{"formula": "Cs4InP4V", "sg": "I222, no. 23", "xc": "r2SCAN0", "remark": "doubtful: the step to a band edge, which was taken from another method's bands, may not hold here", "computed band gap [eV]": 2.2}
{"formula": "RuCoIrSi6", "sg": "Imm2", "xc": "DFT (PBEsol)", "computed band gap [eV]": 0.0}
{"formula": "high-temperature clinoenstatite (magnesium metasilicate)", "xc": "HSE06@PBE", "computed band gap [eV]": 6.5, "lab value": "MgSiO3 (enstatite, Pbca): band gap = 8.8 eV (300 K, normal-incidence specular reflectance)"}
{"formula": "WS3", "sg": "P6/mmm", "case": "at 3 GPa", "xc": "GFN1-xTB (tight binding)", "computed band gap [eV]": 0.0}
{"formula": "scandium orthotantalate", "sg": "Cmmm, no. 65", "case": "under biaxial strain of -3.6% in the (001) plane", "xc": "GW (G₀W₀@PBE)", "computed band gap [eV]": 4.1}
{"formula": "Cs2PtBr3F3", "sg": "Fmm2", "xc": "DFT (r2SCAN)", "computed band gap [eV]": 1.8}
{"formula": "MoS3SeV", "sg": "P3m1, no. 156", "case": "with the lattice vectors of NbMoS3Se", "xc": "DFT-LDA", "computed band gap [eV]": 0.0}
{"formula": "O8Ti3V", "sg": "C2/m, no. 12", "case": "uniaxial strain ε = +3% along [010]", "xc": "WC", "computed band gap [eV]": 0.0}
{"formula": "AlPdY", "sg": "P-62m, no. 189", "case": "with the lattice vectors of YNiAl", "xc": "DFT (PBEsol)", "computed band gap [eV]": 0.0}
{"formula": "NbS7SeW3", "sg": "Pm, no. 6", "case": "under biaxial strain of -1% in the (001) plane", "xc": "r2SCAN+rVV10", "computed band gap [eV]": 0.0}
{"formula": "CdO3Zn2", "sg": "Cmc2_1, no. 36", "case": "(001)-plane biaxial strain: +3%, cell clamped out of plane", "xc": "DFT (PBE)", "computed band gap [eV]": 0.3}
{"formula": "rock-salt lithium iodide", "xc": "HSE06@PBE", "computed band gap [eV]": 5.2, "lab value": "band gap = 6.1 eV (NaCl structure)"}